First-principles data

r2SCAN+U and HSE06 predicts that quadruple perovskite SmCu3Fe4O12 has a strongest IR peak position of 490 1/cm, an integrated molar absorption coefficient of the strongest IR band of 11507 km/mol, a total intensity of the IR-active modes of 19351 km/mol and an ωLO,max of 652 1/cm.

r2SCAN+U and HSE06 predicts that FeSbO4 (space group Cmmm) has a strongest IR peak position of 410 1/cm, an integrated molar absorption coefficient of the strongest IR band of 1937 km/mol, a total intensity of the IR-active modes of 5612 km/mol and an ωLO,max of 794 1/cm.

r2SCAN+U and HSE06 predicts that Mn5CrO8 (space group C2/m, monoclinic) has a strongest IR peak position of 478 1/cm, an integrated molar absorption coefficient of the strongest IR band of 1410 km/mol, a total intensity of the IR-active modes of 9172 km/mol and an ωLO,max of 703 1/cm.

r2SCAN and HSE06 predicts that Cu2VO3(PO4) (space group Cm, monoclinic) has a strongest IR peak position of 786 1/cm, an integrated molar absorption coefficient of the strongest IR band of 2075 km/mol, a total intensity of the IR-active modes of 10266 km/mol and an ωLO,max of 1170 1/cm.

r²SCAN predicts that sodium indium tungstate (space group P2/c, monoclinic) has a strongest IR peak position of 590 1/cm, an integrated molar absorption coefficient of the strongest IR band of 1675 km/mol, a total intensity of the IR-active modes of 9765 km/mol and an ωLO,max of 990 1/cm.

r2SCAN+U and HSE06 predicts that iron carbodiimide (space group P63/mmc, hexagonal) has a strongest IR peak position of 2062 1/cm, an integrated molar absorption coefficient of the strongest IR band of 4379 km/mol, a total intensity of the IR-active modes of 5475 km/mol and an ωLO,max of 2227 1/cm.

r²SCAN gives SrMg2CrN4 (space group Pmn21, orthorhombic) a strongest IR peak position of 769 1/cm, an integrated molar absorption coefficient of the strongest IR band of 2347 km/mol, a total intensity of the IR-active modes of 9000 km/mol and an ωLO,max of 912 1/cm.

r²SCAN predicts that Na2Ti4O9 (space group C2/m) has a strongest IR peak position of 477 1/cm, an integrated molar absorption coefficient of the strongest IR band of 5622 km/mol, a total intensity of the IR-active modes of 18695 km/mol and an ωLO,max of 976 1/cm.

r²SCAN gives inverse spinel Mg2TiO4 (space group Imma) a strongest IR peak position of 387 1/cm, an integrated molar absorption coefficient of the strongest IR band of 1500 km/mol, a total intensity of the IR-active modes of 6760 km/mol and an ωLO,max of 802 1/cm.

r²SCAN gives ZnInGaSe2S2 (space group C2, monoclinic) a strongest IR peak position of 297 1/cm, an integrated molar absorption coefficient of the strongest IR band of 393 km/mol, a total intensity of the IR-active modes of 1782 km/mol and an ωLO,max of 355 1/cm.

r2SCAN+U and HSE06 gives Cu3TiO4 (space group P21/c, monoclinic) a strongest IR peak position of 404 1/cm, an integrated molar absorption coefficient of the strongest IR band of 1646 km/mol, a total intensity of the IR-active modes of 6764 km/mol and an ωLO,max of 733 1/cm.

r2SCAN+rVV10 and r2SCAN gives Ba6TeSe5 (space group C2/m, monoclinic) a strongest IR peak position of 106 1/cm, an integrated molar absorption coefficient of the strongest IR band of 423 km/mol, a total intensity of the IR-active modes of 2175 km/mol and an ωLO,max of 171 1/cm.